Computed values

TbBS3 (No. 33); r2SCAN meta-GGA; G-modulus: 31 GPa; elastic modulus: 80 GPa
GaN: GaN with 1 F, 1 N and 1 Si added, and 1 Ga removed, structure 168b97; PBEsol; net change in energy since the start: -0.63 eV
Tl2HgSnS4 (I-42m); r2SCAN+rVV10; ρ: 6.98 g/cm3; formation energy ΔEcp relative to the most competing phases: 15 meV per atom; cohesive energy (E_coh): 3.09 eV per atom; vs observed: density 6.876 g/cm³ (tetragonal, calculated from X-ray cell)
TlSbO2 (No. 82); r2SCAN+rVV10; ρ: 7.93 g/cm3; formation energy ΔEcp relative to the most competing phases: -10 meV per atom; cohesive energy (E_coh): 3.92 eV per atom
HgAlP3O9 (No. 188); r2SCAN meta-GGA; net spin moment: 0.0 Bohr magnetons per atom
RbK3S4 (P-3m1); HSE06 hybrid DFT; theoretical smallest valence-to-conduction band separation at the same k-point: 2.66 eV
2H-CdI2 (P-3m1); r2SCAN+D4; net spin moment: 0.0 Bohr magnetons per atom
CuScO2 (dopant: Mg, doping density: 10^20.7/cm³, growth: 1100 °C at anion share 0.75 and Cu share 1); HSE06 defect energies in mass-action equilibrium; common logarithm of the number of holes per cubic centimeter: 20.03; base-10 logarithm of the equilibrium solubility in cm⁻³: 20.21; supersaturation (μ − μ_sat): 0.250 eV